Simulation summary

amorphous In2O3, In atom (bonded to 5 O; to 6 O without the defect; 2.62 Å from the defect) at an O vacancy holding two H (charge +2; as one H on metal and a hydroxyl; the missing O was bonded to 4 In; nearest metals In at 2.0 Å, In at 2.3 Å, In at 2.4 Å, In at 2.9 Å and In at 4.0 Å) by HSE06 on r²SCAN geometries (remark: such values missed their lab check, which had only other elements; a learned potential made the glass) => ¹¹⁵In NQCC (C_Q) 325 MHz
amorphous 10:1:1 indium-gallium-zinc oxide, In atom (bonded to 6 O at 2.08 to 2.35 Å), no defects, quench #6 by r²SCAN (remark: such values missed their lab check, which had only other elements; a learned potential made the glass; the sign means little, as η is near 1) => ¹¹⁵In NQCC (C_Q) -211 MHz, EFG asymmetry parameter η 0.92